First-principles data

formula, symmetry, theory, remark, result
MoPt3, R-3m, DFT-HSE06, without LO-TO splitting, highest zone-center phonon 248 cm⁻¹
AgCuNa2Se2, P-6m2, MS2, doubtful: it includes the strain energy of another functional's geometry, formation energy -0.53 eV per atom